According to PBEsol, Sn4S5TeSe2 (Cm, no. 8) has a lattice constant a of 12.73 Å, a lattice constant b of 7.672 Å, a lattice constant c of 7.396 Å, a density of 5.099 g/cm³, a mean distance to the nearest neighbour of 2.625 Å and a β of the conventional cell of 123.9 °. According to PBEsol, VZrTiN3 (P3m1, no. 156) has a lattice constant a of 3.040 Å, a lattice constant c of 7.375 Å, a density of 6.526 g/cm³, a mean distance to the nearest neighbour of 2.118 Å, a shortest distance from V to its first shell of neighbours of 2.079 Å and a longest distance from V to its first shell of neighbours of 2.095 Å. According to r2SCAN, In3GaAs4 (R3m, no. 160) (+0.8% biaxial strain in the (0001) plane) has a lattice constant a of 4.278 Å, a lattice constant c of 41.47 Å, a density of 5.410 g/cm³, a mean distance to the nearest neighbour of 2.580 Å, a shortest distance from Ga to its first shell of neighbours of 2.455 Å and a longest distance from Ga to its first shell of neighbours of 2.574 Å. At the PBEsol level, Cd3SeTe2 (Immm, no. 71) shows a lattice constant a of 4.123 Å, a lattice constant b of 5.898 Å, a lattice constant c of 12.58 Å, a density of 7.289 g/cm³ and a mean distance to the nearest neighbour of 2.885 Å.